| compound | space group | theory | E_f [eV/atom] |
|---|---|---|---|
| La3ScO6 | R-3 | HSE06 | -3.57 |
| AsNaNb2O8 | P21/c, monoclinic | r2SCAN | -2.40 |